Simulation summary

With r2SCAN, we obtain for Rh5 W4 Zn1 [P4/mmm, tetragonal] a mean density of states in a window of roughly ±0.2 eV centred on E_F of 0.440 states/eV per atom.
With HSE06, we obtain for Al5 Co4 Mn1 [P4/mmm, tetragonal] a mean density of states in a window of roughly ±0.2 eV centred on E_F of 0.341 states/eV per atom, a spin polarization around the Fermi energy of -3.94 % and a maximum site-projected spin moment of 3.501 Bohr magnetons.